DFT results

O-vacancy defect near the interface between HfO2 and GaAs(110), a-HfO2, 5.4 Å from interface 1 = upper GaAs(110) surface in contact with HfO2, 3×Hf coordination by HSE06 (remark: one site in one model; shallow levels aren't counted; a lower structure may be missing) => stable charge with the Fermi level at the VBM of GaAs 2 e, stable charge with the Fermi level at the CBM of GaAs 0.00 e